Calculations on a Pca2_1 Hf0.5Zr0.5O2 (001) slab in vacuum (6 cation layers) (c polar axis, Hf and Zr ordered in alternate planes, 1×2 lateral cell, 2 pairs of OH⁻ (positive face) and H⁺ (negative face), 1 Ba at Hf sites plus 1 O vacancy per 53 Å² cell, dopants in the surface cation layer of the negative face) with one-shot HSE06 on r²SCAN+rVV10 orbitals and geometries (remark: the same calculation in r2SCAN+rVV10 missed its lab check; includes a rearrangement of a face with the dopants in the middle) yield a ΔE(Ba, middle → segregated site), negative if favorable of -2.421 eV per Ba.